Formula  Space group  Case  Functional  Remark  Result
CaFeNiSi2  I-4m2  -  r²SCAN+rVV10  -  density of electronic states g(E) within roughly 0.4 eV on either side of the Fermi level 0.480 states/eV per atom
orthorhombic CrAl2TeO8  Cmmm, No. 65  -  GGA-PBEsol  -  net magnetic moment μ 0.17 μB per atom
rhombohedral Cu4Pt3  R3m, No. 160  -  EAM (force field)  -  mean atomic volume 13.0 Å3/atom
monoclinic La4Mg4N4SO3  Cm, No. 8  +1.5% biaxial strain in the (001) plane  HSE06  -  unit-cell edge length a 11.79 Å; b 7.803 Å; c lattice constant 8.237 Å; density 4.640 g/cm3; nearest-neighbor distance averaged over all atoms 2.149 Å; shortest O–neighbor distance in the first coordination shell 1.955 Å
C16H20S2  P-1  -  v2-sregTM  doubtful  average electron effective mass 2.71 m_e
Na2SnS2Te  Imm2  -  PET-OMat-S (machine-learned potential)  -  softest optical mode frequency at q = 0 (negative if unstable) 58.60 cm^-1
BaSrScRuO6  F-43m  -  r²SCAN+rVV10  not the ground state  ΔHf -2.83 eV/atom
tetragonal dimolybdenum boride  -  -3% biaxial strain in the (100) plane  r²SCAN  -  ΔE vs. the undeformed cell 38.74 meV per atom; average of the two in-plane principal stresses (tension taken as positive) -17.65 GPa